* amorphous phase of In-Ga-Zn-O with 1:1:4 cation stoichiometry, Zn atom (with a share of the trapped electrons; neighbours O at 1.98, 2.04 and 2.07 Å; nearest metal Zn at 2.60 Å; 1.57 Å from the defect) at an O vacancy (charge 0; the missing O was bonded to 4 Zn; nearest metals Zn at 1.6 Å, Zn at 1.9 Å, Zn at 1.9 Å, Zn at 3.0 Å and In at 3.6 Å): r2SCAN ΔSCF (remark: not checked against measurements; a learned potential made the glass) Zn 2p XPS binding energy shift vs. the mean over Zn atoms in the defect-free film -0.10 eV
* amorphous InGaZnO4 (a-InGaZnO4), Zn atom (with a share of the trapped electrons; neighbours O at 1.94, 2.02 and 2.11 Å; nearest metal Ga at 2.58 Å; 1.56 Å from the defect) at an O vacancy with one H 2.3 Å away (charge -1; as H on metal; the missing O was bonded to 1 In and 2 Ga; the metals nearest to the vacant site are Ga at 1.5 Å, Zn at 1.6 Å, Zn at 2.3 Å, Ga at 2.5 Å and Ga at 3.0 Å): HSE06 ΔSCF on r2SCAN geometries (remark: not checked against measurements; a learned potential made the glass; metals trap two of the electrons, and in HSE06 such forms are almost never as stable as charge +1; without the cell's charged background, about 0.2 eV higher per unit of positive charge) Zn 2p XPS binding energy shift vs. the mean over Zn atoms in the defect-free film -0.24 eV
* amorphous gallium-zinc oxide (1:2 Ga:Zn), Zn atom (neighbours O at 1.88 and 1.98 Å; H at 1.53 Å; nearest metal Zn at 3.15 Å; 1.53 Å from the defect) at an O vacancy with one H 2.4 Å away (charge -1; as H on metal; the missing O was bonded to 1 Ga and 3 Zn; the metals nearest to the vacant site are Zn at 1.6 Å, Ga at 1.8 Å, Zn at 2.0 Å, Zn at 2.5 Å and Zn at 3.5 Å): r2SCAN ΔSCF (remark: not checked against measurements; a learned potential made the glass; metals trap two of the electrons, and in HSE06 such forms are almost never as stable as charge +1; without the cell's charged background, about 0.2 eV higher per unit of positive charge) Zn 2p XPS binding energy shift vs. the mean over Zn atoms in the defect-free film 0.17 eV
* amorphous phase of In-Ga-Zn-O with 1:3:2 cation stoichiometry, random atom, no defects: r2SCAN ΔSCF (remark: not checked against measurements; a learned potential made the glass) average Zn 2p binding energy shift of 16 sites with respect to the Zn average in the defect-free film -0.04 eV, minimum ΔEB(Zn 2p) over 16 sites, referenced to the mean for Zn in the defect-free film -0.44 eV, Zn 2p core-level binding energy shift relative to the Zn average in the defect-free film (maximum over 16 sites) 0.35 eV, 1σ of the Zn 2p CLS (N = 16 sites) 0.22 eV, Zn 2p ⟨ΔEb⟩ over the 9 sites with bonds to 4 O (zero at the mean Zn binding energy of the film without defects) -0.01 eV
* amorphous gallium-zinc oxide (1:5 Ga:Zn), Zn atom (neighbours O at 1.86, 1.91 and 2.02 Å; nearest metal Ga at 2.92 Å), sample 4, generated by quenching, no defect introduced: HSE06 ΔSCF on r2SCAN geometries (remark: not checked against measurements; a learned potential made the glass) Zn 2p XPS binding energy shift vs. the mean over Zn atoms in the defect-free film 0.63 eV
* amorphous Ga-Zn oxide (Ga:Zn = 2:1), Zn atom (neighbours O at 1.86, 2.00, 2.09 and 2.29 Å; nearest metal Ga at 2.85 Å; 3.85 Å from the defect) at an O vacancy (charge +2; the missing O was bonded to 2 Ga and 2 Zn; nearest metals Ga at 2.1 Å, Ga at 2.3 Å, Zn at 2.4 Å, Zn at 2.7 Å and Ga at 3.6 Å): HSE06 ΔSCF on r2SCAN geometries (remark: not checked against measurements; a learned potential made the glass; without the cell's charged background, about 0.2 eV higher per unit of positive charge) Zn 2p XPS binding energy shift vs. the mean over Zn atoms in the defect-free film 0.26 eV
* amorphous In-Zn oxide (In:Zn = 1:2), Zn atom (neighbours O at 1.87, 1.88 and 1.93 Å; nearest metal Zn at 2.88 Å; 2.32 Å from the defect) at an O vacancy (charge +2; the missing O was bonded to 4 Zn; nearest metals Zn at 2.0 Å, Zn at 2.1 Å, Zn at 2.3 Å, Zn at 2.5 Å and Zn at 3.5 Å): r2SCAN ΔSCF (remark: not checked against measurements; a learned potential made the glass; includes a lasting rearrangement of the glass; without the cell's charged background, about 0.2 eV higher per unit of positive charge) Zn 2p XPS binding energy shift vs. the mean over Zn atoms in the defect-free film 0.86 eV
* amorphous phase of In-Ga-Zn-O with 1:2:1 cation stoichiometry, Zn atom (with a share of the trapped electrons; neighbours O at 1.94, 1.97 and 2.00 Å; nearest metal Ga at 2.51 Å; 1.54 Å from the defect) at an O vacancy (charge 0; the missing O was bonded to 2 In and 1 Ga; nearest metals Zn at 1.5 Å, Ga at 1.8 Å, In at 2.2 Å, In at 2.4 Å and In at 3.7 Å): LAK ΔSCF on r2SCAN geometries (remark: not checked against measurements; a learned potential made the glass) Zn 2p XPS binding energy shift vs. the mean over Zn atoms in the defect-free film 0.22 eV
* HfO2 on InGaZn4O7 (both amorphous), Zn atom (bonded to 3 O at 1.97 to 2.06 Å and 1 Zn at 2.79 Å; 1.8 Å from the defect's centre; 5.6 Å into the amorphous InGaZn4O7 from the interface) at an O vacancy (charge 0; 5.5 Å into the amorphous InGaZn4O7 from the interface) in a stack: HSE06 ΔSCF (remark: atoms' shifts narrowly missed their lab check; one small model of the interface) Zn 2p chemical shift from the average binding energy in the bulk-like region of the amorphous InGaZn4O7 in the absence of the defect -0.15 eV
* amorphous phase of In-Ga-Zn-O with 5:1:6 cation stoichiometry, Zn atom (neighbours O at 1.92, 1.95, 2.05 and 2.12 Å; nearest metal Zn at 2.80 Å; 2.23 Å from the defect) at interstitial H (charge +1; as a hydroxyl; nearest metals Zn at 2.2 Å, In at 2.5 Å, Zn at 2.5 Å, In at 2.5 Å and In at 2.6 Å): LAK ΔSCF on r2SCAN geometries (remark: not checked against measurements; a learned potential made the glass; without the cell's charged background, about 0.2 eV higher per unit of positive charge) Zn 2p XPS binding energy shift vs. the mean over Zn atoms in the defect-free film 0.45 eV
* amorphous phase of In-Ga-Zn-O with 3:2:1 cation stoichiometry, Zn atom (with a share of the trapped electrons; neighbours O at 2.02, 2.06 and 2.10 Å; nearest metal Ga at 2.71 Å; 1.48 Å from the defect) at an O vacancy (charge 0; the missing O was bonded to 2 In, 1 Ga and 1 Zn; nearest metals Zn at 1.5 Å, Ga at 1.7 Å, In at 2.2 Å, In at 2.7 Å and In at 3.2 Å): LAK ΔSCF on r2SCAN geometries (remark: not checked against measurements; a learned potential made the glass) Zn 2p XPS binding energy shift vs. the mean over Zn atoms in the defect-free film 0.41 eV
* amorphous In-Ga-Zn oxide (In:Ga:Zn = 2:1:3), Zn atom (neighbours O at 2.03, 2.05, 2.07, 2.09 and 2.19 Å; nearest metal In at 2.85 Å), defect-free, quenched sample 6: HSE06 ΔSCF on r2SCAN geometries (remark: not checked against measurements; a learned potential made the glass) Zn 2p XPS binding energy shift vs. the mean over Zn atoms in the defect-free film -0.06 eV
* amorphous gallium-zinc oxide (1:1 Ga:Zn), Zn atom (neighbours O at 1.96, 2.04 and 2.35 Å; H at 1.60 Å; nearest metal Ga at 2.64 Å; 1.6 Å from the defect) at an O vacancy with one H 2.2 Å away (charge -1; as H on metal; the missing O was bonded to 1 Ga and 3 Zn; the metals nearest to the vacant site are Ga at 1.5 Å, Zn at 1.7 Å, Zn at 1.8 Å, Zn at 2.0 Å and Ga at 3.3 Å): LAK ΔSCF on r2SCAN geometries (remark: not checked against measurements; a learned potential made the glass; metals trap two of the electrons; without the cell's charged background, about 0.2 eV higher per unit of positive charge) Zn 2p XPS binding energy shift vs. the mean over Zn atoms in the defect-free film 0.56 eV
* amorphous In-Zn oxide (In:Zn = 2:1), metal with a share of the trapped electrons at an O vacancy holding one H (charge -1; with two electrons trapped on metals): r2SCAN ΔSCF (remark: not checked against measurements; a learned potential made the glass; without the cell's charged background, about 0.2 eV higher per unit of positive charge; most sites may ionize in a larger cell; some sites aren't minima in HSE06; some sites include a lasting rearrangement of the glass; most sites are probably less stable than at charge +1) mean Zn 2p core-level binding-energy shift over 5 Zn sites (relative to the Zn mean in the defect-free film) -0.08 eV, ΔEB(Zn 2p) relative to the Zn average in the defect-free film (minimum of 5 Zn sites) -0.39 eV, Zn 2p core-level shift (CLS) from the mean Zn 2p BE of the defect-free film, maximum across the 5 sites that are Zn 0.31 eV
* amorphous indium-zinc oxide (1:5 In:Zn), Zn atom (neighbours O at 1.83, 1.89 and 1.94 Å; nearest metal Zn at 2.65 Å; 2.32 Å from the defect) at an O vacancy (charge +2; the missing O was bonded to 2 In and 2 Zn; nearest metals Zn at 2.3 Å, Zn at 2.4 Å, In at 2.4 Å, In at 2.7 Å and Zn at 2.9 Å): r2SCAN ΔSCF (remark: not checked against measurements; a learned potential made the glass; without the cell's charged background, about 0.2 eV higher per unit of positive charge) Zn 2p XPS binding energy shift vs. the mean over Zn atoms in the defect-free film 0.54 eV
* amorphous phase of In-Ga-Zn-O with 2:1:2 cation stoichiometry, Zn atom (neighbours O at 1.95, 1.97, 2.03 and 2.07 Å; nearest metal Zn at 2.88 Å; 2.66 Å from the defect) at interstitial H (charge +1; as a hydroxyl; nearest metals In at 2.6 Å, Zn at 2.7 Å, In at 2.7 Å, Ga at 2.7 Å and In at 3.0 Å): LAK ΔSCF on r2SCAN geometries (remark: not checked against measurements; a learned potential made the glass; without the cell's charged background, about 0.2 eV higher per unit of positive charge) Zn 2p XPS binding energy shift vs. the mean over Zn atoms in the defect-free film 0.66 eV
* amorphous phase of In-Ga-Zn-O with 4:2:3 cation stoichiometry, Zn atom (with a share of the trapped electrons; neighbours O at 1.86, 2.00 and 2.21 Å; nearest metal In at 2.60 Å; 1.64 Å from the defect) at an O vacancy with one H 3.7 Å away (charge -1; as H on metal; the missing O was bonded to 1 In, 1 Ga and 2 Zn; the metals nearest to the vacant site are Zn at 1.6 Å, In at 2.0 Å, In at 2.2 Å, Zn at 2.3 Å and Ga at 3.0 Å): HSE06 ΔSCF on r2SCAN geometries (remark: not checked against measurements; a learned potential made the glass; it may ionize in a larger cell; metals trap two of the electrons, and in HSE06 such forms are almost never as stable as charge +1; without the cell's charged background, about 0.2 eV higher per unit of positive charge) Zn 2p XPS binding energy shift vs. the mean over Zn atoms in the defect-free film 0.13 eV
* amorphous phase of In-Ga-Zn-O with 2:3:1 cation stoichiometry, Zn atom (neighbours O at 1.94, 1.95, 2.05 and 2.39 Å; H at 1.67 Å; nearest metal Zn at 2.93 Å; 1.67 Å from the defect) at interstitial H (charge -1; as H on metal; nearest metals Zn at 1.7 Å, Ga at 2.0 Å, In at 2.2 Å, In at 2.3 Å and Zn at 2.9 Å): r2SCAN ΔSCF (remark: not checked against measurements; a learned potential made the glass; usually not the lowest form at this charge; without the cell's charged background, about 0.2 eV higher per unit of positive charge) Zn 2p XPS binding energy shift vs. the mean over Zn atoms in the defect-free film -0.30 eV
* amorphous In-Ga-Zn oxide (In:Ga:Zn = 1:4:1), Zn atom (neighbours O at 1.90, 2.05, 2.07 and 2.39 Å; H at 1.64 Å; nearest metal Ga at 2.79 Å; 1.64 Å from the defect) at an O vacancy holding one H (charge -1; as H on metal; the missing O was bonded to 3 Ga and 1 Zn; nearest metals Ga at 1.5 Å, Ga at 1.8 Å, Zn at 2.2 Å, Ga at 2.4 Å and Zn at 3.4 Å): HSE06 ΔSCF on r2SCAN geometries (remark: not checked against measurements; a learned potential made the glass; it may ionize in a larger cell; metals trap two of the electrons, and in HSE06 such forms are almost never as stable as charge +1; without the cell's charged background, about 0.2 eV higher per unit of positive charge) Zn 2p XPS binding energy shift vs. the mean over Zn atoms in the defect-free film -0.13 eV
* amorphous indium-zinc oxide (1:3 In:Zn), Zn atom (with a share of the trapped electrons; neighbours O at 1.91, 1.99 and 1.99 Å; nearest metal In at 2.62 Å; 4.74 Å from the defect) at interstitial H (charge -1; as a hydroxyl; nearest metals Zn at 2.3 Å, Zn at 2.5 Å, Zn at 2.7 Å, In at 2.7 Å and In at 2.7 Å): LAK ΔSCF on r2SCAN geometries (remark: not checked against measurements; a learned potential made the glass; it may ionize in a larger cell; metals trap two of the electrons, and in HSE06 such forms are almost never as stable as charge +1; without the cell's charged background, about 0.2 eV higher per unit of positive charge) Zn 2p XPS binding energy shift vs. the mean over Zn atoms in the defect-free film -0.06 eV
* amorphous indium-zinc oxide (1:1 In:Zn), Zn atom (with a share of the trapped electrons; neighbours O at 1.92, 2.00 and 2.16 Å; nearest metal In at 2.63 Å; 1.57 Å from the defect) at an O vacancy with one H 4.1 Å away (charge -1; as H on metal; the missing O was bonded to 2 In and 2 Zn; the metals nearest to the vacant site are Zn at 1.6 Å, In at 1.8 Å, In at 2.5 Å, In at 3.1 Å and Zn at 3.3 Å): HSE06 ΔSCF on r2SCAN geometries (remark: not checked against measurements; a learned potential made the glass; metals trap two of the electrons, and in HSE06 such forms are almost never as stable as charge +1; without the cell's charged background, about 0.2 eV higher per unit of positive charge) Zn 2p XPS binding energy shift vs. the mean over Zn atoms in the defect-free film 0.17 eV
* zinc-blende GaAs [F-43m], As–Zn defect pair (As_{Ga}–Zn_{Ga}), charge -1, atom: Zn with 4 As at 2.43 to 2.46 Å, part of the defect: HSE06 ΔSCF on r2SCAN geometries (remark: such values missed their lab check, which had only other elements; one k-point can split like atoms by about 0.3 eV) Zn 2p core-level binding energy shift relative to substitutional Zn on the Ga site in charge state -1 0.09 eV
* zinc-blende GaP, Zn–vacancy defect pair (Zn_{Ga}–V_{P}), charge +2, atom: Zn with 3 P at 2.29 Å, part of the defect: r2SCAN ΔSCF (remark: such values missed their lab check, which had only other elements; one k-point can split like atoms by about 0.3 eV) Zn 2p core-level binding energy shift relative to substitutional Zn on the Ga site in charge state -1 1.45 eV, initial-state Zn 2p binding-energy shift with respect to the Zn_Ga defect with charge -1 1.28 eV, core-hole screening contribution to the Zn 2p binding-energy shift with respect to substitutional Zn_Ga with charge -1 0.17 eV